compound; case; functional; remark; result
amorphous indium gallium zinc oxide with an atomic ratio of In:Ga:Zn = 1:3:6; O atom (bonded to 4 Zn at 1.95 to 2.01 Å), defect-free, quenched sample 1; r2SCAN; "such values missed their lab check; a learned potential made the glass"; "oxygen-17 quadrupolar coupling C_Q 1.65 MHz; η_Q 0.57"
amorphous In-Zn oxide (In:Zn = 1:1); O atom (bonded to 1 In and 2 Zn at 1.93 to 2.04 Å), defect-free, quenched sample 4; r2SCAN with semicore states; "such values missed their lab check; a learned potential made the glass"; oxygen-17 quadrupolar coupling C_Q 3.93 MHz
amorphous InGaZnO4 quenched at 270 K/ps; "O atom (bonded to 1 In and 2 Ga; to 2 In and 2 Ga without the defect; 3.28 Å from the defect) at interstitial H (charge -1; as a hydroxyl; nearest metals Zn at 2.4 Å, Ga at 2.4 Å, Ga at 2.5 Å, In at 2.7 Å and Zn at 2.7 Å)"; LAK on r2SCAN geometries; "such values missed their lab check; a learned potential made the glass; the structure isn't a minimum in HSE06; it may ionize in a larger cell; metals trap two of the electrons, and in HSE06 such forms are almost never as stable as charge +1"; oxygen-17 quadrupolar coupling C_Q 3.30 MHz
a-InZnO (In:Zn = 1:3); O atom (bonded to 4 Zn at 1.87 to 2.40 Å), defect-free, quenched sample 4; r2SCAN; "such values missed their lab check; a learned potential made the glass; the sign means little, as η is near 1"; "oxygen-17 quadrupolar coupling C_Q -2.65 MHz; η_Q 0.91"
amorphous indium gallium zinc oxide with an atomic ratio of In:Ga:Zn = 1:1:2; "O atom (bonded to 2 In and 2 Zn; to 1 In and 2 Zn without the defect; 3.10 Å from the defect) at an O vacancy holding one H (charge +1; as H on metal; the missing O was bonded to 1 In, 1 Ga and 2 Zn; nearest metals Zn at 1.9 Å, Ga at 1.9 Å, In at 2.2 Å, Zn at 2.4 Å and In at 3.4 Å)"; HSE06 on r2SCAN geometries; "such values missed their lab check; a learned potential made the glass"; oxygen-17 quadrupolar coupling C_Q -2.42 MHz
amorphous In-Ga-Zn oxide (In:Ga:Zn = 5:1:6); O atom (bonded to 1 In, 1 Ga and 2 Zn at 1.82 to 2.32 Å), defect-free, quenched sample 1; r2SCAN; "such values missed their lab check; a learned potential made the glass"; "oxygen-17 quadrupolar coupling C_Q -2.23 MHz; η_Q 0.35"
amorphous indium gallium zinc oxide with an atomic ratio of In:Ga:Zn = 1:3:2; "O atom (bonded to 2 In and 1 Ga; 3.69 Å from the defect) at an O vacancy (charge 0; the missing O was bonded to 2 Ga and 1 Zn; nearest metals Ga at 1.6 Å, Ga at 1.7 Å, Zn at 1.8 Å, Ga at 3.7 Å and Zn at 3.9 Å)"; HSE06 on r2SCAN geometries; "such values missed their lab check; a learned potential made the glass"; oxygen-17 quadrupolar coupling C_Q -4.20 MHz
amorphous indium gallium zinc oxide with an atomic ratio of In:Ga:Zn = 4:1:1; "O atom (bonded to 2 In and 2 Zn; 3.96 Å from the defect) at interstitial H (charge +1; as a hydroxyl; nearest metals Zn at 2.5 Å, In at 2.6 Å, Ga at 2.6 Å, In at 2.7 Å and In at 3.0 Å)"; HSE06 on r2SCAN geometries; "such values missed their lab check; a learned potential made the glass"; oxygen-17 quadrupolar coupling C_Q -2.44 MHz